First-principles data

At the GGA-PBEsol level, VTl2F4 [I4/mmm] (+0.8% biaxial strain in the (001) plane) shows a lowest optical phonon frequency at Γ (imaginary shown as negative) of 30.37 1/cm. At the HSE level, CuMg$_2$Ta [#139] shows a lowest optical phonon frequency at Γ (imaginary shown as negative) of 87.28 1/cm. According to r²SCAN, Mg$_3$Se$_2$Te$_3$Zn$_2$ [#44] has a lowest optical phonon frequency at Γ (imaginary shown as negative) of 38.31 1/cm. According to MACE-MPA-0 (machine-learned potential), HfZrCu2 [P4mm] has a lowest optical phonon frequency at Γ (imaginary shown as negative) of 103.1 1/cm. At the GGA-PBEsol level, AuCl$_4$Li$_3$ [#160] shows a lowest optical phonon frequency at Γ (imaginary shown as negative) of -63.53 1/cm, an average electronic part of the relative permittivity of 3.211 and a mean long-wavelength refractive index of 1.792. At the optB88-vdW level, HfSn$_2$Ti [#123] shows a lowest optical phonon frequency at Γ (imaginary shown as negative) of 79.66 1/cm. According to r²SCAN, In4AlAsBi4 [R3m] has a lowest optical phonon frequency at Γ (imaginary shown as negative) of 20.56 1/cm, an average lattice thermal conductivity at room temperature of 4.341 W/(m·K), a lattice thermal conductivity perpendicular to the c axis at room temperature of 4.804 W/(m·K) and a mean κ$_{lat}$ of the monoisotopic crystal at room temperature of 4.343 W/(m·K). At the GGA-PBEsol level, Bi$_2$O$_2$Se [#139] (sheared by +1.5% between the [001] and [110] axes) shows a lowest optical phonon frequency at Γ (imaginary shown as negative) of 52.27 1/cm. At the GGA-PBEsol level, CuPdZn$_2$ [#225] shows a lowest optical phonon frequency at Γ (imaginary shown as negative) of 134.1 1/cm. At the PET-OMat-S (machine-learned potential) level, N$_2$TaTi [#59] shows a lowest optical phonon frequency at Γ (imaginary shown as negative) of 131.6 1/cm. At the PET-MAD-S 1.6 (machine-learned potential) level, Pb2Cd2S3Se [R-3m] (+1.2% shear strain between [1-100] and [0001]) shows a lowest optical phonon frequency at Γ (imaginary shown as negative) of 42.47 1/cm. According to r²SCAN, AuNiSn [#139] has a lowest optical phonon frequency at Γ (imaginary shown as negative) of 62.89 1/cm. According to rVV10, InGaO3 [Cmc21] (-1.5% uniaxial strain along [100]) has a lowest optical phonon frequency at Γ (imaginary shown as negative) of 66.36 1/cm. According to DFT-LDA, InBiTe2 [R3m] has a lowest optical phonon frequency at Γ (imaginary shown as negative) of 45.81 1/cm. According to SG4, AlRbTe$_2$ [#140] has a lowest optical phonon frequency at Γ (imaginary shown as negative) of 53.62 1/cm, an average electronic part of the relative permittivity of 6.393 and a mean long-wavelength refractive index of 2.528. At the Stillinger-Weber (force field) level, Hg$_3$Te$_5$Zn$_2$ [#119] (uniaxial strain ∥ [001]: -2.4%) shows a lowest optical phonon frequency at Γ (imaginary shown as negative) of 28.66 1/cm. According to GGA-PBEsol, GeMgO$_6$Sc$_2$ [#164] ((0001) biaxial strain, ε$_∥$ = +1.6%, ε$_⊥$ = 0) has a lowest optical phonon frequency at Γ (imaginary shown as negative) of 57.75 1/cm. At the GGA-PBEsol level, C$_2$HfW$_2$ [#166] shows a lowest optical phonon frequency at Γ (imaginary shown as negative) of 91.33 1/cm, a phonon-limited in-plane resistivity ρ$_{ab}$ at room temperature of 16.96 μΩ·cm, a ρ$_{ph}$(300 K) along c of 16.26 μΩ·cm, an EPC constant λ of 0.615 and an electronic mean free path ℓ at room temperature of 5.241 nm. At the PET-OMat-S (machine-learned potential) level, AlPd$_4$Zn$_3$ [#139] shows a lowest optical phonon frequency at Γ (imaginary shown as negative) of 81.91 1/cm. According to MACE-MPA-0+D3(BJ) (machine-learned potential), AlAs$_2$In$_3$Sb$_2$ [#156] (pressure: 4 GPa) has a lowest optical phonon frequency at Γ (imaginary shown as negative) of 16.84 1/cm. According to MACE-MPA-0 (machine-learned potential), FeAl3 [P42/mnm] has a lowest optical phonon frequency at Γ (imaginary shown as negative) of 90.20 1/cm. At the r²SCAN level, BeCuAgGeS4 [I-4] (on the lattice of BeCuAgGeSe4) shows a lowest optical phonon frequency at Γ (imaginary shown as negative) of 55.76 1/cm. According to SevenNet-0 (machine-learned potential), CoRuSi$_3$V [#160] has a lowest optical phonon frequency at Γ (imaginary shown as negative) of 68.19 1/cm. At the DFT-LDA level, Ag$_2$GaSn [#123] shows a lowest optical phonon frequency at Γ (imaginary shown as negative) of 50.83 1/cm.